At the transition-state theory on optB88-vdW//r2SCAN+rVV10 level, the reaction [C5H9O2]* + Ru(tmm)(CO)3 → [C5H9O2]Ru(tmm)(CO)2* + CO (Ru(tmm)(CO)3 = tricarbonyl(trimethylenemethane)ruthenium) at a full inhibitor layer of pivalic acid (bound by tBuCOOH → C5H9O2* + ½ H2; 3.8 per nm²) on clean Ru(0001) surface (lateral cell area 1.57 nm², under 10 Pa of gas) (remark: not checked against measurements; from a constrained structure, not a true saddle; the final products' energy is unknown; with estimated vibrations) shows a log10 of the net rate per site in s⁻¹, ignoring competing reactions (150 °C) of -34.9, a log10 of the net rate per site in s⁻¹, ignoring competing reactions (250 °C) of -28.5 and a log10 of the net rate per site in s⁻¹, ignoring competing reactions (350 °C) of -24.1.

At the transition-state theory on ωB97M-V//r2SCAN+rVV10 level, the reaction MoO2Cl2 → MoO2Cl2* (in which the surface's O-Si bond parts) at a full inhibitor layer of butanethiol (bound by BuSH → C4H9S* + H*; 0.7 per nm²) on amorphous SiO2 dried to 1.4 free OH per nm², with strained Si atoms exposed (lateral cell area 1.45 nm², under 10 Pa of gas) (remark: not checked against measurements; an unconfirmed saddle; one patch of a glass that a learned potential made; the product can fall back, so it assumes a further step that takes 1 s; the slab has a lower form; with estimated vibrations) shows a log10 of the net rate per site in s⁻¹, ignoring competing reactions (250 °C) of -0.9, a log10 of the net rate per site in s⁻¹, ignoring competing reactions (400 °C) of -3.8 and a log10 of the net rate per site in s⁻¹, ignoring competing reactions (550 °C) of -5.6.

According to transition-state theory on HSE06-D3(BJ)//r2SCAN+rVV10, the reaction nPrCOOH → C4H7O2* + H* (by O-H scission; nPrCOOH = butanoic acid) on a-Al2O3 with an OH site density of 7.2 sites/nm² (lateral cell area 1.11 nm², under 10 Pa of gas) (remark: r2SCAN+rVV10 missed its lab check on sticking probabilities; one patch of a glass that a learned potential made; the product can fall back, so it assumes a further step that takes 1 s; the slab has a lower form; with estimated vibrations) has a log10 of the net rate per site in s⁻¹, ignoring competing reactions (150 °C) of -0.9, a log10 of the net rate per site in s⁻¹, ignoring competing reactions (250 °C) of -1.3, a log10 of the net rate per site in s⁻¹, ignoring competing reactions (350 °C) of -3.4 and a log10 of the net rate per site in s⁻¹, ignoring competing reactions (450 °C) of -4.9.

At the transition-state theory on r2SCAN+rVV10 level, the reaction [C4H11N]* + MoCl5 → [C4H11N]·MoCl5 at a full inhibitor layer of butylamine (bound by BuNH2 → C4H11N*; 1.7 per nm²) on amorphous Si3N4 with 4.3 NH2 and 4.3 NH per 100 Å² of surface (lateral cell area 1.16 nm², under 10 Pa of gas) (remark: not checked against measurements; an unconfirmed saddle; its edge-sharing tetrahedra may be unusually reactive; one patch of a glass that a learned potential made; the slab has a lower form; with estimated vibrations) shows a log10 of the net rate per site in s⁻¹, ignoring competing reactions (250 °C) of -1.7, a log10 of the net rate per site in s⁻¹, ignoring competing reactions (400 °C) of 1.6 and a log10 of the net rate per site in s⁻¹, ignoring competing reactions (550 °C) of 3.2.

At the transition-state theory on r2SCAN+rVV10 level, the reaction HfCl4 → HfCl3* + Cl* at a full inhibitor layer of trichloro(propyl)silane (bound by Si(nPr)Cl3 → SiC3H7* + 3 Cl*; 1.3 per nm²) on clean W(110) surface (lateral cell area 1.48 nm², under 10 Pa of gas) (remark: not checked against measurements; from a constrained structure, not a true saddle; the inhibitors move aside, over an unknown barrier; with estimated vibrations) shows a log10 of the net rate per site in s⁻¹, ignoring competing reactions (150 °C) of 4.2, a log10 of the net rate per site in s⁻¹, ignoring competing reactions (250 °C) of 4.1 and a log10 of the net rate per site in s⁻¹, ignoring competing reactions (350 °C) of 3.8.

At the transition-state theory on r2SCAN+rVV10 level, the reaction [C5H7O2]* + MoCl5 → Cl* + [C5H7O2]MoCl4* at a full inhibitor layer of acetylacetone (enol) (bound by Hacac + OH* → C5H7O2* + H2O; 3.3 per nm²), less one molecule per cell, on a-HfO2 with an OH site density of 6.7 sites/nm² (lateral cell area 1.19 nm², under 10 Pa of gas) (remark: not checked against measurements; its electronic state is in doubt; one patch of a glass that a learned potential made; the product can fall back, so it assumes a further step that takes 1 s; with estimated vibrations) shows a log10 of the net rate per site in s⁻¹, ignoring competing reactions (250 °C) of -11.8, a log10 of the net rate per site in s⁻¹, ignoring competing reactions (400 °C) of -12.3 and a log10 of the net rate per site in s⁻¹, ignoring competing reactions (550 °C) of -12.6.